DFT results

Within transition-state theory on HSE06-D3(BJ)//r2SCAN+rVV10, the reaction O-H* + Ru(PhEt)(Et-chd) → O-Ru(Et-chd)(PhEt·H)* (Ru(PhEt)(Et-chd) = (1-ethyl-1,4-cyclohexadiene)(ethylbenzene)ruthenium) on β-Si₃N₄(0001) with 6.0 OH/nm² and 6.0 NH/nm² (1.50 nm² supercell, gas pressure 10 Pa) (remark: r2SCAN+rVV10 missed its lab check on sticking probabilities; a lower path may exist; the product can fall back, so it assumes a further step that takes 1 s; the slab has a lower form; with estimated vibrations) is found to have a log10 of the net rate per site in s⁻¹, ignoring competing reactions (150 °C) of -16.3, a log10 of the net rate per site in s⁻¹, ignoring competing reactions (250 °C) of -16.3, a log10 of the net rate per site in s⁻¹, ignoring competing reactions (350 °C) of -16.3 and a log10 of the net rate per site in s⁻¹, ignoring competing reactions (450 °C) of -16.3.
The reaction O-H* + Ru(tmm)(CO)3 → O-Ru(CO)3(tmm·H)* (Ru(tmm)(CO)3 = tricarbonyl(trimethylenemethane)ruthenium) at a full inhibitor layer of acetic acid (bound by AcOH + OH* → C2H3O2* + H2O; 5.4 per nm²), less one molecule per cell, on amorphous Al2O3 with 7.2 OH per nm² (1.11 nm² cell, gas at 10 Pa) was studied in transition-state theory on rev-vdW-DF2//r2SCAN+rVV10 (remark: not checked against measurements; one patch of a glass that a learned potential made; the product can fall back, so it assumes a further step that takes 1 s; the reference layer relaxed to a lower form; the slab has a lower form; with estimated vibrations), where its log10 of the net rate per site in s⁻¹, ignoring competing reactions (150 °C) equals -28.9, its log10 of the net rate per site in s⁻¹, ignoring competing reactions (250 °C) equals -26.1 and its log10 of the net rate per site in s⁻¹, ignoring competing reactions (350 °C) equals -24.2.
The reaction [C6H6N]* + MoO2Cl2 → Cl* + [C6H6N]MoO2Cl* at a full inhibitor layer of aniline (bound by aniline → C6H6N* + H*; 4.5 per nm²) on bare C54-TiSi2(001) (1.57 nm² cell, gas at 10 Pa) was studied in transition-state theory on optB88-vdW//r2SCAN+rVV10 (remark: not checked against measurements; from a constrained structure, not a true saddle; the slab has a lower form; the top may be a constrained point on the way into the layer; with estimated vibrations), where its log10 of the net rate per site in s⁻¹, ignoring competing reactions (250 °C) equals -8.2, its log10 of the net rate per site in s⁻¹, ignoring competing reactions (400 °C) equals -6.5 and its log10 of the net rate per site in s⁻¹, ignoring competing reactions (550 °C) equals -5.8.
Within transition-state theory on rev-vdW-DF2//r2SCAN+rVV10, the reaction MoCl5 → MoCl4* + Cl* at a full inhibitor layer of ethanol (bound by EtOH + OH* → C2H5O* + H2O; 4.7 per nm²), less one molecule per cell, on a-Ta₂O₅ slab with 4.7 surface OH per nm² (1.27 nm² supercell, gas pressure 10 Pa) (remark: not checked against measurements; from a constrained structure, not a true saddle; one patch of a glass that a learned potential made; other bonds change too; the product can fall back, so it assumes a further step that takes 1 s; the slab has a lower form; with estimated vibrations) is found to have a log10 of the net rate per site in s⁻¹, ignoring competing reactions (250 °C) of -13.6, a log10 of the net rate per site in s⁻¹, ignoring competing reactions (400 °C) of -13.5 and a log10 of the net rate per site in s⁻¹, ignoring competing reactions (550 °C) of -13.4.
The reaction [C5H9O2]* + HfCp(NMe2)3 → NMe2* + [C5H9O2]Hf(C5H5)(NMe2)2 (HfCp(NMe2)3 = (cyclopentadienyl)tris(dimethylamido)hafnium) at a full inhibitor layer of pivalic acid (bound by tBuCOOH + OH* → C5H9O2* + H2O; 2.8 per nm²), less one molecule per cell, on a-SiO₂ slab with 4.1 surface OH per nm² (1.45 nm² supercell, gas pressure 10 Pa) was studied in transition-state theory on optB88-vdW//r2SCAN+rVV10 (remark: not checked against measurements; from a constrained structure, not a true saddle; one patch of a glass that a learned potential made; the slab has a lower form; with estimated vibrations), where its log10 of the net rate per site in s⁻¹, ignoring competing reactions (150 °C) equals -13.0, its log10 of the net rate per site in s⁻¹, ignoring competing reactions (250 °C) equals -11.1 and its log10 of the net rate per site in s⁻¹, ignoring competing reactions (350 °C) equals -10.1.
The reaction O-[C3H9Si]* + Hf(NMe2)4 → O-Hf(NMe2)3* + [C3H9Si]NMe2 (Hf(NMe2)4 = tetrakis(dimethylamido)hafnium) at a full inhibitor layer of chlorotrimethylsilane (bound by SiMe3Cl + H* → SiC3H9* + HCl; 2.5 per nm²) on a-HfO₂ slab with 6.7 surface OH per nm² (1.19 nm² supercell, gas pressure 10 Pa) was studied in transition-state theory on rev-vdW-DF2//r2SCAN+rVV10 (remark: not checked against measurements; an unconfirmed saddle; one patch of a glass that a learned potential made; other bonds change too; with estimated vibrations), where its log10 of the net rate per site in s⁻¹, ignoring competing reactions (150 °C) equals -22.8, its log10 of the net rate per site in s⁻¹, ignoring competing reactions (250 °C) equals -19.9 and its log10 of the net rate per site in s⁻¹, ignoring competing reactions (350 °C) equals -18.0.
The reaction MoOCl4 → MoOCl3* + Cl* at a full inhibitor layer of aniline (bound by aniline → C6H6N* + ½ H2; 2.0 per nm²) on clean W(110) (1.48 nm² supercell, gas pressure 10 Pa) was studied in transition-state theory on r2SCAN+rVV10 (remark: not checked against measurements; the product can fall back, so it assumes a further step that takes 1 s; with estimated vibrations), where its log10 of the net rate per site in s⁻¹, ignoring competing reactions (250 °C) equals -2.0, its log10 of the net rate per site in s⁻¹, ignoring competing reactions (400 °C) equals -1.6 and its log10 of the net rate per site in s⁻¹, ignoring competing reactions (550 °C) equals -1.3.
Within transition-state theory on rev-vdW-DF2//r2SCAN+rVV10, the reaction Hf(NO3)4 → HfN4O12* (with its ring open) at a full inhibitor layer of bis(dimethylamino)dimethylsilane (bound by SiMe2(NMe2)2 → SiC6H17N2* + ½ H2; 1.9 per nm²) on bare Ru(0001) (1.57 nm² cell, gas at 10 Pa) (remark: not checked against measurements; the inhibitors move aside, over an unknown barrier; with estimated vibrations) is found to have a log10 of the net rate per site in s⁻¹, ignoring competing reactions (150 °C) of 4.1, a log10 of the net rate per site in s⁻¹, ignoring competing reactions (250 °C) of 4.0 and a log10 of the net rate per site in s⁻¹, ignoring competing reactions (350 °C) of 4.0.
The reaction O-H* + butanal → O-(butanal·H)* on amorphous WO₃, OH coverage 4.1 nm⁻² (native WOx model) (1.46 nm² supercell, gas pressure 10 Pa) was studied in transition-state theory on ωB97M-V//r2SCAN+rVV10 (remark: r2SCAN+rVV10 missed its lab check on sticking probabilities; one patch of a glass that a learned potential made; the product can fall back, so it assumes a further step that takes 1 s), where its log10 of the net rate per site in s⁻¹, ignoring competing reactions (150 °C) equals -8.3, its log10 of the net rate per site in s⁻¹, ignoring competing reactions (250 °C) equals -9.6, its log10 of the net rate per site in s⁻¹, ignoring competing reactions (350 °C) equals -10.4 and its log10 of the net rate per site in s⁻¹, ignoring competing reactions (450 °C) equals -11.0.
Within transition-state theory on r2SCAN+rVV10, the reaction Hf(OiPr)4 → C12H27HfO4* + H* (by C-H scission; Hf(OiPr)4 = tetraisopropoxohafnium) on clean Mo(110) (1.54 nm² supercell, gas pressure 10 Pa) (remark: this method missed its lab check on sticking probabilities; with estimated vibrations) is found to have a log10 of the net rate per site in s⁻¹, ignoring competing reactions (150 °C) of 4.1, a log10 of the net rate per site in s⁻¹, ignoring competing reactions (250 °C) of 4.1, a log10 of the net rate per site in s⁻¹, ignoring competing reactions (350 °C) of 4.0 and a log10 of the net rate per site in s⁻¹, ignoring competing reactions (450 °C) of 4.0.
The reaction O-H* + RuO4 → O* and (RuO4·H)* on amorphous MoO3 with 4.1 OH per nm² (a model of molybdenum's native oxide) (1.46 nm² cell, gas at 10 Pa) was studied in transition-state theory on optB88-vdW//r2SCAN+rVV10 (remark: r2SCAN+rVV10 missed its lab check on sticking probabilities; a lower path may exist; one patch of a glass that a learned potential made; the product can fall back, so it assumes a further step that takes 1 s; with estimated vibrations), where its log10 of the net rate per site in s⁻¹, ignoring competing reactions (150 °C) equals -18.4, its log10 of the net rate per site in s⁻¹, ignoring competing reactions (250 °C) equals -17.1, its log10 of the net rate per site in s⁻¹, ignoring competing reactions (350 °C) equals -16.2 and its log10 of the net rate per site in s⁻¹, ignoring competing reactions (450 °C) equals -15.5.
The reaction [C6H6N]* + MoCl5 → Cl* + [C6H6N]MoCl4 at a full inhibitor layer of aniline (bound by aniline → C6H6N* + ½ H2; 4.3 per nm²) on bare NiAl(110) slab (0.92 nm² supercell, gas pressure 10 Pa) was studied in transition-state theory on optB88-vdW//r2SCAN+rVV10 (remark: not checked against measurements; a lower path may exist; from a constrained structure, not a true saddle; other bonds change too; the adsorbed precursor is ionized, so this holds only at about one per cell; the top may be a constrained point on the way into the layer; with estimated vibrations), where its log10 of the net rate per site in s⁻¹, ignoring competing reactions (250 °C) equals -12.2, its log10 of the net rate per site in s⁻¹, ignoring competing reactions (400 °C) equals -9.6 and its log10 of the net rate per site in s⁻¹, ignoring competing reactions (550 °C) equals -7.9.
The reaction Si-H* + SnCl4 → Si-Cl* + SnHCl3 on Si(100)-(2×1), with one H on each dimer atom (1.18 nm² cell, gas at 10 Pa) was studied in transition-state theory on optB88-vdW//r2SCAN+rVV10 (remark: r2SCAN+rVV10 missed its lab check on sticking probabilities), where its log10 of the net rate per site in s⁻¹, ignoring competing reactions (150 °C) equals -5.3, its log10 of the net rate per site in s⁻¹, ignoring competing reactions (250 °C) equals -4.3, its log10 of the net rate per site in s⁻¹, ignoring competing reactions (350 °C) equals -3.5 and its log10 of the net rate per site in s⁻¹, ignoring competing reactions (450 °C) equals -3.0.
The reaction Si-H* + PH3 → Si-PH2* + H2 on Si₀.₅Ge₀.₅(100)-2×1 surface with one hydrogen atom bonded to each end of every dimer (1.22 nm² supercell, gas pressure 10 Pa) was studied in transition-state theory on HSE06-D3(BJ)//r2SCAN+rVV10 (remark: r2SCAN+rVV10 missed its lab check on sticking probabilities; one random arrangement of the alloy; with estimated vibrations), where its log10 of the net rate per site in s⁻¹, ignoring competing reactions (150 °C) equals -20.3, its log10 of the net rate per site in s⁻¹, ignoring competing reactions (250 °C) equals -16.2, its log10 of the net rate per site in s⁻¹, ignoring competing reactions (350 °C) equals -13.4 and its log10 of the net rate per site in s⁻¹, ignoring competing reactions (450 °C) equals -11.4.
The reaction [C4H9S]* + Zr(NMe2)4 → NMe2* + [C4H9S]Zr(NMe2)3 (Zr(NMe2)4 = tetrakis(dimethylamido)zirconium) at a full inhibitor layer of butanethiol (bound by BuSH → C4H9S* + ½ H2; 5.6 per nm²), less one molecule per cell, on bare TiN(100) slab (1.78 nm² supercell, gas pressure 10 Pa) was studied in transition-state theory on rev-vdW-DF2//r2SCAN+rVV10 (remark: not checked against measurements; a higher saddle may lie on the way; from a constrained structure, not a true saddle; its electronic state is in doubt; other bonds change too; the reference layer relaxed to a lower form; with estimated vibrations), where its log10 of the net rate per site in s⁻¹, ignoring competing reactions (150 °C) equals -43.1, its log10 of the net rate per site in s⁻¹, ignoring competing reactions (250 °C) equals -36.3 and its log10 of the net rate per site in s⁻¹, ignoring competing reactions (350 °C) equals -31.7.
The reaction [C4H9S]* + Ru(dmbd)(CO)3 → [C4H9S]Ru(dmbd)(CO)2* + CO (Ru(dmbd)(CO)3 = tricarbonyl(2,3-dimethylbutadiene)ruthenium) at a full inhibitor layer of butanethiol (bound by BuSH → C4H9S* + ½ H2; 6.1 per nm²) on clean Cu(111) (1.48 nm² supercell, gas pressure 10 Pa) was studied in transition-state theory on r2SCAN+rVV10 (remark: not checked against measurements; from a constrained structure, not a true saddle; the final products' energy is unknown; with estimated vibrations), where its log10 of the net rate per site in s⁻¹, ignoring competing reactions (150 °C) equals -89.8, its log10 of the net rate per site in s⁻¹, ignoring competing reactions (250 °C) equals -73.3 and its log10 of the net rate per site in s⁻¹, ignoring competing reactions (350 °C) equals -62.1.